Crystal; Case; Method; Remark; Result
gas-phase reaction e + BF2(OH2) → H2O⁺ + BF2 + 2e; -; CCSD(T)//ωB97X-D3(BJ); not checked against measurements; thermodynamic threshold energy at 0 K 12.72 eV
clean (110) surface of tungsten; "bis(cyclopentadienyl)dimethylhafnium adsorbed on a full inhibitor layer of acetylacetone (enol) (bound by Hacac → C5H7O2* + ½ H2; 2.7 per nm²), less one molecule per cell,, 10 Pa gas pressure, 1.48 nm² cell"; transition-state theory on rev-vdW-DF2//r2SCAN+rVV10; "not checked against measurements; with estimated vibrations"; log10 θeq of the intact molecule at 250 °C, neglecting reactions -0.1